Formula, System, Theory, Remark, ¹¹¹Cd isotropic hyperfine coupling constant [MHz], b(¹¹¹Cd) [A∥ = a + 2b] [MHz]
monoclinic hafnia, "Hf-site Cd, charge -1, spin 1/2, about C1 symmetry, nucleus: Cd with 7 O at 2.15 to 2.46 Å, part of the defect, 2.46 Å from the atom with the most spin", r²SCAN on HSE06 geometries, this charge is never the stable one; the isotropic part lacks core polarization, 137, -13.9